First-principles data

TiVS2 [No. 26], (010) facet, 11.6 Å film; DFT (PBEsol); density of states within about 0.2 eV of the Fermi energy 0.662 states/eV per atom
NbWO4 [No. 65], (010) facet, 7.1 Å film; DFT (PBE); density of states within about 0.2 eV of the Fermi energy 0.476 states/eV per atom